Computed values

formula & symmetry & system & theory & remark & top optical phonon [cm-1] \\
\hline
Nb1 O4 Sb1 & No. 65 & at a pressure of 12 GPa & DFT (LDA) & without LO-TO splitting & 671 \\